Within r2SCAN + Landauer transport, Ta at the Σ = 9 (114)[1-10] symmetric tilt grain boundary in fcc Ir (substitutional at Ir site, 0.8 solute atoms/nm²) (remark: this method missed its lab check on pure metals' clean boundaries; a lower structure may exist; may not be converged) is found to have a RA_doped − RA_clean of 0.036 fΩ m², an AR of 0.586 fΩ m², an electron reflection coefficient R (mean) of 54.5 % and a Landauer conductance per unit cross-sectional area of 0.9298 ×10¹⁵ S/m².

Within PBEsol + Landauer transport, F at the Σ5 (001) twist grain boundary in fcc Cu (substituting for Cu, 3.13 solute atoms per nm²) (remark: the same calculation in r2SCAN missed its lab check on pure metals' clean boundaries; the solute changed the boundary's structure; may not be converged) is found to have a RA_doped − RA_clean of 0.282 fΩ m², an AR of 0.442 fΩ m², an electron reflection coefficient R (mean) of 32.9 % and a Landauer conductance per unit cross-sectional area of 0.7441 ×10¹⁵ S/m².

Mn substituting for Cu at the Σ5 (310)[001] symmetric tilt grain boundary in θ-CuAl2 (segregant areal density 2.2 nm^-2) was studied in LDA + Landauer transport (remark: the same calculation in r2SCAN missed its lab check on pure metals' clean boundaries; may include another fault beside the boundary; the solute hardly binds there; the solute's site lies off the boundary plane; the functionals differ widely on the added resistance; what a magnetic solute adds depends strongly on the functional; the functionals differ on the solute's moment; may not be converged), where its RA_doped − RA_clean equals 0.394 fΩ m², its AR equals 0.825 fΩ m², its electron reflection coefficient R (mean) equals 44.4 % and its Landauer conductance per unit cross-sectional area equals 0.5375 ×10¹⁵ S/m².

the ruthenium-containing Σ = 7 (321)[-111] symmetrical tilt boundary in body-centred cubic Mo (substitutional at Mo site, 2.69 solute atoms/nm²) was studied in PBEsol + Landauer transport (remark: the same calculation in r2SCAN missed its lab check on pure metals' clean boundaries; the solute changed the boundary's structure; may not be converged), where its RA_doped − RA_clean equals 0.062 fΩ m², its AR equals 0.801 fΩ m², its electron reflection coefficient R (mean) equals 49.7 % and its Landauer conductance per unit cross-sectional area equals 0.6200 ×10¹⁵ S/m².